| Crystal | Symmetry | System | Functional | Remark | Result |
|---|---|---|---|---|---|
| CdTaN2 | P4/mmm | - | PET-OMat-S (machine-learned potential) | - | stiffness matrix element C44 89.60 GPa; ν_VRH 0.310; speed of sound (longitudinal, polycrystalline) 5.760 km/s; transverse acoustic velocity vT in polycrystalline form 3.020 km/s; ΘD (elastic) 440.3 K |
| Na2AgScCl6 | No. 148 | - | MACE-MPA-0 (machine-learned potential) | - | stiffness matrix element C44 9.70 GPa; highest Γ-point phonon frequency of the simulation cell 270.5 cm^-1; formation energy referenced to the R-3 phases of Na3ScCl6 and Ag3ScCl6 0.545 meV atom⁻¹; ν_VRH 0.354; speed of sound (longitudinal, polycrystalline) 3.812 km/s; transverse acoustic velocity vT in polycrystalline form 1.812 km/s |
| Cd5S2SeTe2 | R3m | - | PET-OMat-S (machine-learned potential) | - | stiffness matrix element C44 13.28 GPa; ν_VRH 0.341; speed of sound (longitudinal, polycrystalline) 3.458 km/s; transverse acoustic velocity vT in polycrystalline form 1.699 km/s; ΘD (elastic) 181.3 K |
| Ni5Al2 | No. 166 | - | EAM (force field) | - | stiffness matrix element C44 32.54 GPa; ν_VRH 0.362; speed of sound (longitudinal, polycrystalline) 5.006 km/s; transverse acoustic velocity vT in polycrystalline form 2.328 km/s; ΘD (elastic) 336.9 K |
| CoIr2Si6 | P-3m1 | - | PET-OMat-S (machine-learned potential) | - | stiffness matrix element C44 58.11 GPa; ν_VRH 0.381; speed of sound (longitudinal, polycrystalline) 5.485 km/s; transverse acoustic velocity vT in polycrystalline form 2.403 km/s; ΘD (elastic) 329.6 K |
| RbIrS2 | R3m | - | PET-OMAD-S (machine-learned potential) | - | stiffness matrix element C44 31.96 GPa; ν_VRH 0.272; speed of sound (longitudinal, polycrystalline) 4.323 km/s; transverse acoustic velocity vT in polycrystalline form 2.418 km/s; ΘD (elastic) 291.8 K |
| ordered CdS0.6Se0.2Te0.2 | No. 160 | - | MACE-MPA-0 (machine-learned potential) | - | stiffness matrix element C44 12.01 GPa; ν_VRH 0.358; speed of sound (longitudinal, polycrystalline) 3.526 km/s; transverse acoustic velocity vT in polycrystalline form 1.659 km/s; ΘD (elastic) 180.9 K |
| W4MoAl | P4/mmm | - | PET-MAD-S 1.6 (machine-learned potential) | - | stiffness matrix element C44 88.05 GPa; ν_VRH 0.316; speed of sound (longitudinal, polycrystalline) 4.748 km/s; transverse acoustic velocity vT in polycrystalline form 2.463 km/s; ΘD (elastic) 328.3 K |
| Fr2ZnCdI6 | P-3m1 | - | GGA-PBEsol | - | stiffness matrix element C44 -0.78 GPa |
| Hf4PtRh | No. 123 | - | PET-MAD-S 1.6 (machine-learned potential) | - | stiffness matrix element C44 68.52 GPa; ν_VRH 0.338; speed of sound (longitudinal, polycrystalline) 3.646 km/s; transverse acoustic velocity vT in polycrystalline form 1.804 km/s; ΘD (elastic) 225.9 K |
| ZrAuPb | No. 187 | - | GGA-PBEsol | - | stiffness matrix element C44 42.14 GPa; highest Γ-point phonon frequency of the simulation cell 154.8 cm^-1; ν_VRH 0.357; speed of sound (longitudinal, polycrystalline) 3.429 km/s; transverse acoustic velocity vT in polycrystalline form 1.615 km/s; ΘD (elastic) 195.2 K |
| ordered Ga0.5Al0.5As0.5Sb0.5 | No. 156 | - | PET-OMat-S (machine-learned potential) | - | stiffness matrix element C44 26.26 GPa; ν_VRH 0.254; empirical Vickers hardness estimate 4.806 GPa; speed of sound (longitudinal, polycrystalline) 4.597 km/s; transverse acoustic velocity vT in polycrystalline form 2.641 km/s; ΘD (elastic) 292.2 K |
| WNb5C6 | P-6m2 | - | SevenNet-l3i5 (machine-learned potential) | - | stiffness matrix element C44 112.2 GPa; ν_VRH 0.287; speed of sound (longitudinal, polycrystalline) 7.254 km/s; transverse acoustic velocity vT in polycrystalline form 3.963 km/s; ΘD (elastic) 581.8 K |
| HfFe5 | No. 216 | - | HSE | - | stiffness matrix element C44 90.42 GPa; maximum local spin moment 3.165 μ_B; ν_VRH 0.263; speed of sound (longitudinal, polycrystalline) 5.416 km/s; transverse acoustic velocity vT in polycrystalline form 3.073 km/s; ΘD (elastic) 423.5 K |
| PdZn5 | P-62m | - | SevenNet-0 (machine-learned potential) | doubtful: it relaxed to a cell whose proportions differ from the given one's by over 8% | stiffness matrix element C44 9.91 GPa; ν_VRH 0.432; speed of sound (longitudinal, polycrystalline) 3.560 km/s; transverse acoustic velocity vT in polycrystalline form 1.232 km/s; ΘD (elastic) 170.1 K |
| LiHfIrGe | No. 216 | - | GGA-PBEsol | - | stiffness matrix element C44 109.2 GPa; ν_VRH 0.303; speed of sound (longitudinal, polycrystalline) 4.602 km/s; transverse acoustic velocity vT in polycrystalline form 2.448 km/s; ΘD (elastic) 331.5 K |
| Zn4SSeTe2 | I-42m | - | Stillinger-Weber (force field) | - | stiffness matrix element C44 37.48 GPa; highest Γ-point phonon frequency of the simulation cell 409.6 cm^-1; ν_VRH 0.324; speed of sound (longitudinal, polycrystalline) 4.909 km/s; transverse acoustic velocity vT in polycrystalline form 2.507 km/s; ΘD (elastic) 286.3 K |
| LaHI2 | No. 160 | - | PET-MAD-S 1.6+D3(BJ) (machine-learned potential) | - | stiffness matrix element C44 6.09 GPa; ν_VRH 0.243 |
| ScNiCuAl | No. 216 | - | HSE | - | stiffness matrix element C44 48.94 GPa; ν_VRH 0.336; speed of sound (longitudinal, polycrystalline) 5.682 km/s; transverse acoustic velocity vT in polycrystalline form 2.822 km/s; ΘD (elastic) 388.5 K |
| TiNiSi | P-62m | - | MACE-MPA-0 (machine-learned potential) | - | stiffness matrix element C44 125.0 GPa; ν_VRH 0.296; speed of sound (longitudinal, polycrystalline) 6.904 km/s; transverse acoustic velocity vT in polycrystalline form 3.713 km/s; ΘD (elastic) 522.5 K |
| Sr2PtH4 | I4/mmm | - | PET-OMAD-S (machine-learned potential) | - | stiffness matrix element C44 19.73 GPa; ν_VRH 0.254; speed of sound (longitudinal, polycrystalline) 3.540 km/s; transverse acoustic velocity vT in polycrystalline form 2.034 km/s; ΘD (elastic) 278.5 K |
| Sn7STe6 | No. 166 | - | PET-OMAD-S (machine-learned potential) | - | stiffness matrix element C44 43.80 GPa; ν_VRH 0.288; speed of sound (longitudinal, polycrystalline) 3.395 km/s; transverse acoustic velocity vT in polycrystalline form 1.851 km/s; ΘD (elastic) 198.3 K |
| Mg3BN3 | No. 123 | under an applied pressure of 10 GPa | r²SCAN | - | stiffness matrix element C44 11.87 GPa; ν_VRH 0.356 |
| ordered Hg0.375Cd0.625S0.625Se0.375 | No. 156 | - | PET-MAD-S 1.6 (machine-learned potential) | - | stiffness matrix element C44 12.34 GPa; ν_VRH 0.379; speed of sound (longitudinal, polycrystalline) 3.483 km/s; transverse acoustic velocity vT in polycrystalline form 1.537 km/s; ΘD (elastic) 172.3 K |